Computed values

| compound | symmetry | case | method | remark | result | experimental value |
|---|---|---|---|---|---|---|
| CuClF | Pmmn | - | r2SCAN+rVV10 | - | crystallographic density Dx 3.77 g/cc; crystal binding energy relative to isolated atoms 3.38 eV per atom | - |
| PbMgSiTe4 | I-4 | - | r2SCAN+rVV10 | - | crystallographic density Dx 5.66 g/cc; energy relative to competing phases 64 meV atom⁻¹; crystal binding energy relative to isolated atoms 3.23 eV per atom | - |
| tetragonal MnBi | P4/nmm | - | r2SCAN+rVV10 | - | formation energy per atom 0.23 eV per atom | MnBi (P63/mmc): formation enthalpy = -4.7 kcal/mol (298 K) |
| cubic TiFe2Ir | F-43m | - | DFT-r2SCAN | - | site magnetic moment (max.) 3.14 μB; magnetisation μ0M 1.09 T; spin polarization ratio at the Fermi energy (absolute value) 3 %; ferromagnetic stabilization energy relative to the lowest competing magnetic order 131 meV per magnetic atom | - |
| Co3Ga2Al | P4/mmm | - | DFT-r2SCAN | - | site magnetic moment (max.) 0.77 μB; magnetisation μ0M 0.00 T; spin polarization ratio at the Fermi energy (absolute value) 0.0 %; ferromagnetic stabilization energy relative to the lowest competing magnetic order -30 meV per magnetic atom | - |
| tetragonal W3GeSi5 | I4mm | - | DFT-r2SCAN | - | shear modulus G 199.2 GPa; Young's modulus E 462 GPa | - |
| vacancy-ordered double perovskite Cs2SnBr6 | Fm-3m | - | HSEsol | - | calculated Eg 2.52 eV | - |
| trigonal CsAgHfF6 | P3m1 | - | DFT-r2SCAN | - | total magnetic moment per atom 0.00 μ_B/atom | - |
| Co2PdF6 | P-31m | - | the learned potential PET-OMATPES, at its own relaxed structure and not DFT's | - | volume after relaxation with a machine learning potential 12.14 Å³/atom; formation energy ΔEf with structures relaxed and evaluated by a machine-learned interatomic potential -1.947 eV per atom; ML-potential decomposition energy (negative if stable, all structures relaxed with the same potential) 15 meV atom⁻¹ | - |
| orthorhombic Ba2Ca2Mn3O9 | Imm2 | - | DFT-r2SCAN | - | crystallographic density Dx 5.26 g/cc; crystal binding energy relative to isolated atoms 5.35 eV per atom | - |
| Mn3TeO6-II | - | - | DFT-r2SCAN | - | crystallographic density Dx 5.75 g/cc; energy relative to competing phases 147 meV atom⁻¹; crystal binding energy relative to isolated atoms 4.56 eV per atom | Mn3TeO6 (Mg3TeO6 type, R-3): density = 5.31 g/cm³ (X-ray density) |
| tetragonal Mg3SiS4Br2 | I41/amd | - | DFT-HSE06 | - | calculated smallest direct band-gap energy Eg,dir 3.04 eV | - |
| orthorhombic GdSeI | Pmmn | - | r2SCAN+D3 | - | V/N 36.1 Å³/atom | - |
| orthorhombic Ba2HgSb2 | Ibam | - | DFT-PBE | - | total magnetic moment per atom 0.00 μ_B/atom | - |
| Ta5W3Mo4N4 | P4mm | - | DFT-PBE | - | formation energy per atom -0.58 eV per atom | - |
| K2Li4SbAs | Pmm2 | - | DFT-r2SCAN | - | formation energy per atom -0.70 eV per atom | - |
| rhombohedral TlCdSbTe3 | R3m | - | r2SCAN+rVV10 | - | calculated Eg 0.66 eV | - |
| OsC3O3I3 | P-1 | species: CO, start: crystal | r2SCAN+D3 | the crystal is unstable | CO release energy 1.30 eV per molecule | - |
| rock-salt ErSb | Fm-3m | - | r2SCAN+rVV10 | 4f moments left out | total magnetic moment per atom 0.00 μ_B/atom | - |
| tetragonal SrF2 | P4/nmm | - | DFT-r2SCAN | - | shear modulus G 29 GPa; Young's modulus E 76 GPa | SrF2 (Fm-3m): shear modulus = 35 GPa, Young's modulus = 88 GPa (298 K) |
| LaCrO3 | Pnma | - | DFT-r2SCAN | - | total magnetic moment per atom 0.00 μ_B/atom | - |
| tetragonal ThMnGa3 | P42/mmc | - | DFT-r2SCAN | - | site magnetic moment (max.) 3.65 μB; magnetisation μ0M 0.42 T; spin polarization ratio at the Fermi energy (absolute value) 10 %; ferromagnetic stabilization energy relative to the lowest competing magnetic order 28 meV per magnetic atom | - |
| orthorhombic Ni6CoO8 | Immm | - | DFT-r2SCAN | - | total magnetic moment per atom 0.07 μ_B/atom | - |
| orthorhombic Pb3HgS4 | Amm2 | - | DFT-PBEsol | - | crystallographic density Dx 7.69 g/cc | - |